InCuY<sub>2</sub>S<sub>4</sub> (space group Cmcm) by HSE06+SOC => S (undoped, 600 K) -61 μV/K
TiSe<sub>5</sub> (space group Cmcm) by r²SCAN+SOC (remark: The undoped crystal's own electrons and holes change the coefficient by 10 μV/K or more up to 10¹⁹ per cm³ at 300 K, up to 10¹⁹ at 600 K and up to 10²⁰ at 900 K, and the second set's often at heavier doping and lower temperature too. Those values, of which some even have their sign reversed, hang on the gap, and on giving electrons and holes the same relaxation time. r2SCAN usually makes a gap too narrow) => S (undoped, 900 K) -1 μV/K
Nb<sub>4</sub>PdCo<sub>2</sub>Se<sub>12</sub> (space group C2/m) by r²SCAN+SOC (remark: The undoped crystal's own electrons and holes change the coefficient by 10 μV/K or more up to 10²⁰ per cm³ at 300 K, up to 10²¹ at 600 K and up to 10²¹ at 900 K, and the second set's often at heavier doping and lower temperature too. Those values, of which some even have their sign reversed, hang on the overlap, and on giving electrons and holes the same relaxation time. r2SCAN can close a real gap) => S (undoped, 300 K) -27 μV/K, S (undoped, 600 K) -18 μV/K, S (undoped, 900 K) -9 μV/K
GeP<sub>7</sub> (space group P2<sub>1</sub>/c) by HSE06+SOC => thermopower S at 600 K (undoped, direction of second-highest electrical conductivity) 38 μV/K